Computed values

| Compound | Symmetry | Case | Method | Remark | Result |
|---|---|---|---|---|---|
| Sr4In2N | I41/amd, tetragonal | B_N, 1 in 4 | HSE06 hybrid DFT | doubtful: a missing or small moment may come from starting with too little spin, or none | density of states within about 0.4 eV of the Fermi level 0.521 states/eV per atom |
| SrRh3Zn2 | P6/mmm | - | HSE06 hybrid DFT | - | density of states within about 0.4 eV of the Fermi level 0.516 states/eV per atom; shear modulus (Hill average) 52.86 GPa; Young's modulus (Hill average) 138.3 GPa; elastic constant C11 173.9 GPa; elastic constant C12 86.09 GPa; elastic constant C13 85.35 GPa |
| ZrNbSb | Fmmm, orthorhombic | - | DFT-LDA | - | density of states within about 0.4 eV of the Fermi level 0.573 states/eV per atom |
| cubic perovskite SrFeO3 | Pm-3m | K substituting for Sr, 1 in 8 | r2SCAN meta-GGA | - | density of states within about 0.4 eV of the Fermi level 0.148 states/eV per atom; spin polarisation near the Fermi level 3.84 %; largest spin moment on one atom 3.233 μB |
| Tl2CuNiF6 | P4/mmm, tetragonal | Pb_Tl, 1 in 6 | DFT (PBEsol) | not the ground state | density of states within about 0.4 eV of the Fermi level 0.224 states/eV per atom; spin polarisation near the Fermi level 24.06 %; net spin moment of the cell 4.216 μB; largest spin moment on one atom 1.630 μB |
| Ta5Nb3N8 | Amm2, orthorhombic | - | HSE06 hybrid DFT | - | density of states within about 0.4 eV of the Fermi level 0.122 states/eV per atom; energy of mixing from NbN and TaN in the P63/mmc structure -5.309 meV/atom |
| ScPt2Sn | P63/mmc | Ga substituting for Sn, 1 in 8 | r2SCAN meta-GGA | - | density of states within about 0.4 eV of the Fermi level 0.420 states/eV per atom |
| Y2RuCo | P4/mmm | Rh substituting for Co, 1 in 8 | DFT (PBEsol) | - | density of states within about 0.4 eV of the Fermi level 0.802 states/eV per atom; net spin moment of the cell 0.092 μB |